| Compound | Symmetry | Method | Remark | Formation energy from the elements [eV per atom] | expt. |
|---|---|---|---|---|---|
| orthorhombic ordered Hf₀.₇₅Zr₀.₂₅ | No. 25 | PBE | doubtful: it includes the strain energy of another functional's geometry | 0.01 | - |
| monoclinic W₂Ti₂SeSTe₆ | No. 6 | rev-vdW-DF2 | - | -0.46 | - |
| Na2TaNbO6 | P4/m | MACE-MPA-0 (machine-learned potential) | - | -2.69 | - |
| tetragonal Pb₃ZrTi₂O₉ | No. 123 | MACE-MPA-0 (machine-learned potential) | - | -2.45 | - |
| Cs3LuBr6 | Fm-3m | PET-OMAD-S (machine-learned potential) | - | -1.81 | - |
| tetragonal Zr₂Ge₂PCl | No. 99 | PBE | - | -0.87 | - |
| CrMnO4 | Cmmm | revPBE | doubtful: it includes the strain energy of another functional's geometry | -1.58 | - |
| rhombohedral PtCoSi₄ | No. 166 | MACE-MPA-0 (machine-learned potential) | - | -0.46 | - |
| cubic Cs₃YBr₆ | No. 225 | PET-OMAD-S (machine-learned potential) | - | -1.95 | - |
| monoclinic Al₃PAs₂ | No. 9 | PBEsol | - | -0.48 | - |
| In2Pb | Fm-3m | PET-MAD-S 1.6 (machine-learned potential) | - | 0.10 | - |
| tetragonal BaSnHf₂O₆ | No. 123 | PBEsol | - | -2.91 | - |
| tetragonal Sr₃Ti₂ZrO₉ | No. 123 | SevenNet-l3i5 (machine-learned potential) | - | -3.14 | - |
| orthorhombic Zn₄SSe₂Te | No. 40 | PET-OMat-S (machine-learned potential) | - | -0.65 | - |
| SnGe3Se4 | Pm | rev-vdW-DF2 | - | -0.30 | - |
| orthorhombic KBa₃V₄O₁₂ | No. 47 | PBE+U | - | -2.70 | - |
| orthorhombic GaTaO₄ (gallium tantalate) | No. 36 | PBE | - | -2.26 | - |
| trigonal ScGe₂SbTe₅ | No. 156 | LDA | - | -0.41 | - |
| orthorhombic BaSrTi₂O₆ (BST50) | No. 38 | MACE-MPA-0 (machine-learned potential) | - | -3.05 | - |
| Zr4S5Te3 | Pm | PBE+D3(BJ) | - | -1.36 | - |
| monoclinic LaScF₆ | No. 10 | PET-MAD-S 1.6 (machine-learned potential) | - | -4.21 | - |
| FeB-type titanium monoboride | - | PBE | - | -0.87 | formation enthalpy -160 kJ/mol (298 K) |
| rhombohedral Ba₂BiTaO₆ | No. 148 | r²SCAN | - | -2.77 | - |
| hexagonal FeBN₂ | No. 187 | WC | doubtful: it includes the strain energy of another functional's geometry | 0.00 | - |